PBEsol gives Ni (space group Fm-3m) (in tension along [100], other stresses relaxed) (remark: past the first instability in PBEsol) a magnetic moment (per 1-atom cell, at 45% tensile strain) of 0.61 μB.